{"formula": "CsTi3GaBi4", "sg": "P6/mmm", "xc": "r²SCAN+rVV10", "elastic shear modulus [GPa]": 18, "E [GPa]": 45}
{"formula": "HgTa2C", "sg": "P-3m1, trigonal", "xc": "r2SCAN meta-GGA", "cell volume per atom [A^3/atom]": 15.5}